Formula  Symmetry  Case  Method  Remark  Result
Ta2W  Fmmm  +1.5% uniaxial strain along [100]  DFT-PBEsol  -  DOS within ~0.2 eV of EF 0.911 states/eV per atom; mean Fermi speed 5.653 10⁵ m/s; strain energy Es 2.636 meV/atom; applied uniaxial stress (σ > 0 for tension) 3.291 GPa
trigonal WSnSe4  P3m1, no. 156  -  rVV10  -  DOS within ~0.2 eV of EF 0.330 states/eV per atom
trigonal InAuSb2  P3m1, no. 156  cell parameters taken from InGaSb2  SCAN  -  DOS within ~0.2 eV of EF 0.792 states/eV per atom
cubic YSn3  -  -  DFT-PBEsol  doubtful  DOS within ~0.2 eV of EF 0.485 states/eV per atom
orthorhombic NbTi3C2Si2  Pmm2, no. 25  (010) biaxial strain, ε = +0.5%  optB88-vdW  -  DOS within ~0.2 eV of EF 0.707 states/eV per atom; strain energy Es 0.782 meV/atom; mean in-plane stress (negative in compression) 1.450 GPa
Mg6As3Bi  R-3m  +1.5% biaxial strain in the (0001) plane  DFT-PBE  -  DOS within ~0.2 eV of EF 0.256 states/eV per atom
WMo2C3  P-6m2  +2% uniaxial strain along [1-100]  optB88-vdW  -  DOS within ~0.2 eV of EF 0.205 states/eV per atom
tetragonal ZnZrO2Se  P4/mmm, no. 123  -  DFT-PBEsol  -  DOS within ~0.2 eV of EF 0.276 states/eV per atom
tetragonal SrHfB4C4  P4/m, no. 83  -  DFT-PBEsol  -  DOS within ~0.2 eV of EF 0.088 states/eV per atom
trigonal Mn2HgSeTe2  P3m1, no. 156  cell parameters taken from Zn2HgSeTe2  PW91  -  DOS within ~0.2 eV of EF 0.313 states/eV per atom; spin polarisation in the vicinity of the Fermi level -43.95 %; maximum site-projected spin moment 4.223 Bohr magnetons
hexagonal CoInSn2  P-6m2, no. 187  -  DFT (r2SCAN)  doubtful  DOS within ~0.2 eV of EF 0.673 states/eV per atom
trigonal TiVC  P3m1, no. 156  -  DFT (r2SCAN)  -  DOS within ~0.2 eV of EF 1.028 states/eV per atom; mean Fermi speed 2.314 10⁵ m/s
Ti2CSn MAX phase  -  shear strain of +2.25% between the [11-20] and [1-100] directions  DFT (r2SCAN)  doubtful: the k-mesh, or the interpolation on it, may be too coarse  DOS within ~0.2 eV of EF 0.445 states/eV per atom
Eu2TeSe  R-3m  -  r2SCAN+rVV10  doubtful  DOS within ~0.2 eV of EF 0.487 states/eV per atom; spin polarisation in the vicinity of the Fermi level 89.15 %
tetragonal TaTiRu2  P4/mmm, no. 123  shear strain of +4.5% between the [110] and [001] directions  DFT (LDA)  doubtful  DOS within ~0.2 eV of EF 0.904 states/eV per atom
Ti2Te3S  -  two-dimensional (2D) nanosheet, both in-plane lattice constants changed by -3%  WC  -  DOS within ~0.2 eV of EF 0.715 states/eV per atom; strain energy Es 16.60 meV/atom; average in-plane stress σ2D (+ tensile, − compressive) -2.430 N/m